First-principles data

formula, space group, functional, average second-order on-site IFC of Ca atoms [N/m], average second-order on-site IFC of La atoms [N/m], average second-order on-site IFC of In atoms [N/m], average second-order on-site IFC of Te atoms [N/m]
Ca2LaInTe4, "P2/m, #10", r2SCAN+rVV10, 57, 87, 37, 63